First-principles data

[r2SCAN+D3(BJ)] NiFeSe (P3̄m1): magnetic moment = 1.16 μB per atom